Calculated properties

According to PBE0-D3(BJ), the gas-phase reaction GeF3Cl → GeF2Cl + F has a Ge-F distance to the leaving ligand in the reactant of 1.693 Å, a total Wiberg-Mayer bond order to the leaving ligand of 0.70, a relaxed force constant of the bond that breaks of 518 N/m, a Bader charge on the leaving ligand in the reactant of -0.69 e and an electronic dissociation energy to unrelaxed fragments of 507 kJ/mol. At the PBE0-D3(BJ) level, the gas-phase reaction GeF3 → GeF2 + F shows a Ge-F distance to the leaving ligand in the reactant of 1.717 Å, a total Wiberg-Mayer bond order to the leaving ligand of 0.75, a relaxed force constant of the bond that breaks of 444 N/m, a Bader charge on the leaving ligand in the reactant of -0.68 e and an electronic dissociation energy to unrelaxed fragments of 294 kJ/mol.